{"formula": "Mn2Co3Ge", "sg": "Cmmm", "xc": "TASK", "DOS within ~0.4 eV of EF [states/eV per atom]": 0.667, "electron spin polarization in an energy window around EF [%]": -27.76, "largest atomic spin magnetic moment [μ_B]": 3.644}
{"formula": "Sc₅NiAg₄", "case": "thin film exposing the (110) face, thickness: approx. 9 Å, indexing: ordered cell, substitution: Au for outermost Ag", "xc": "GGA-PBEsol", "average distance from each atom to its closest neighbor [Å]": 2.723, "thickness d from the bottommost to the topmost atom [Å]": 7.269, "nearest-neighbor distance between a substituted site and the rest of the film [Å]": 2.723}
{"formula": "La₃InSn₃", "sg": "#12", "xc": "HSE", "DOS within ~0.4 eV of EF [states/eV per atom]": 0.531}
{"formula": "Au₄Ag₅In", "sg": "#12", "case": "(100) surface, slab thickness = 21.7 Å", "xc": "r2SCAN+D3(BJ)-ATM", "remark": "doubtful: the k-mesh, or the interpolation on it, may be too coarse", "electron work function [eV]": 4.41}
{"formula": "Ca3MgMo4O16", "sg": "C2", "xc": "r²SCAN", "crystallographic density Dx [g/cm3]": 4.398, "average distance from each atom to its closest neighbor [Å]": 1.885, "cell length a [Å]": 10.07, "cell length b [Å]": 11.51, "lattice parameter c [Å]": 7.000, "β (conventional cell) [°]": 133.2}
{"formula": "Sr₃Nb₂O₇", "sg": "#139", "case": "neutral Nb interstitial (Nbᵢ), 24-atom cell, chemical potentials of the pure elements", "xc": "DFT-LDA", "remark": "doubtful: it includes the strain energy of another functional's geometry", "defect formation energy [eV]": 8.46}
{"formula": "CaRuPd2Ga4", "sg": "R-3m", "case": "neutral Ca vacancy, 32-atom cell", "xc": "GGA-PBEsol", "DOS within ~0.4 eV of EF [states/eV per atom]": 0.394}
{"formula": "Fe₄Pt₃Pd₂", "sg": "#12", "xc": "GGA-PBEsol", "DOS within ~0.2 eV of EF [states/eV per atom]": 0.789, "electron spin polarization in an energy window around EF [%]": -50.48, "largest atomic spin magnetic moment [μ_B]": 2.993}